rhombohedral yttrium molybdenum oxide (YMoO3) (#148), (01-12)-oriented surface | r²SCAN+U | ΔE_H* (anion site): 0.10 eV
monoclinic scandium vanadium oxide (ScVO4) (#13), (010)-oriented surface, on: anion | r²SCAN+U | ΔE_H* (anion site): -0.73 eV
spinel MnFe2O4 (Fd-3m), (100) surface | r²SCAN+U | ΔE_H* (anion site): -1.18 eV
trigonal SnCrAsO6(11-22) surface (#149), on: anion | r²SCAN+U | ΔE_H* (anion site): -1.81 eV
monoclinic barium vanadium oxide (BaV3O8) (#11), (001)-oriented surface, on: anion | r²SCAN | ΔE_H* (anion site): -0.35 eV
tetragonal iron tungsten oxide (Fe2WO6) (#136), (110)-oriented surface, on: anion | r²SCAN+U | ΔE_H* (anion site): -1.01 eV
rhombohedral scandium molybdenum oxide (Sc3MoO6) (#148), (0001)-oriented surface, on: anion | r²SCAN+U | ΔE_H* (anion site): -0.66 eV
cubic calcium manganese oxide (Ca6MnO8) (#225), (100)-oriented surface | r²SCAN | ΔE_H* (anion site): -0.57 eV
orthorhombic Mn2GeO4(100) surface (#62) | r²SCAN+U | ΔE_H* (anion site): 0.85 eV
Cr2CaO4 spinel(100) surface | r²SCAN+U | ΔE_H* (anion site): 0.37 eV
tetragonal magnesium tantalum oxide (MgTa2O6) (#136), (100)-oriented surface | r²SCAN | ΔE_H* (anion site): 0.53 eV
La10Bi8O27 (P1), (011) surface, on: anion | r²SCAN | ΔE_H* (anion site): -0.27 eV
triclinic lanthanum magnesium molybdenum oxide (La4MgMo2O12) (#2), (-112)-oriented surface | r²SCAN+U | ΔE_H* (anion site): -0.76 eV
monoclinic Mn2O4B(011) surface (#14), on: anion | r²SCAN+U | ΔE_H* (anion site): -2.10 eV
Sr2FeUO6 (P21/c), (10-1) surface | r²SCAN+U | ΔE_H* (anion site): -0.78 eV
rhombohedral lanthanum zinc nickel oxide (La2ZnNiO6) (#148), (10-14)-oriented surface | r²SCAN+U | ΔE_H* (anion site): -2.56 eV